First-principles data

[PBE0] ZrSiC2 in R3m, at the lattice parameters of TiSiC2: theoretical direct band gap = 2.366 eV
[HSE06@PBE] corundum-type gallium oxide, under uniaxial strain of +1% in the [0001] direction: theoretical direct band gap = 4.557 eV; vs experiment: unstrained Ga2O3 (corundum, R-3c): smallest direct gap = 5.32 eV
[GW (G0W0@PBE)] GaCsF4 in I-4m2: theoretical direct band gap = 9.794 eV
[mBJ] Ta3NbN4 in C2, +3.38% shear strain between [010] and [100]: theoretical direct band gap = 0.979 eV